First-principles data

| compound | case | theory | remark | harmonic wavenumber [cm-1] |
|---|---|---|---|---|
| amorphous SiO2 with 4.1 OH per nm² | band of the Si-O stretch of OH bonded to Mo and Si (mixed with the motion of the slab's own bonds; one mode per cell) at the reacting site before the step O-H* + O-MoCl4* → (O)2MoCl3* + HCl (earlier: MoCl5 binds at O-H and loses Cl as HCl), 1.5 nm² cell | rev-vdW-DF2 | such values missed their lab check in r2SCAN+rVV10; one small patch, and a learned potential made the glass; less sure, as it couples to atoms that were held | 813 |
| pristine Si(001)(2×1) | band of the wag of SbH2 bonded to Si (one mode per cell) at the reacting site after the step SbH3(g) → SbH2* + H* (at the two atoms of one dimer (bare Si and bare Si)), 2.4 nm² surface cell | rev-vdW-DF2 | the product may have lower forms | 492 |